DFT results

PtAgCu3 in I4mm, neutral interstitial H (H(i)), 25-atom host supercell
functional: PBEsol
remark: doubtful
electronic DOS in a window of about ±0.4 eV centered on the Fermi energy: 0.374 states/eV per atom

MgPb7Se4S4 in Cm
functional: HSE06
remark: doubtful: it includes the strain energy of another functional's geometry
formation energy referenced to the C2/m phases of MgPb7Se8 and MgPb7S8: 6.967 meV/atom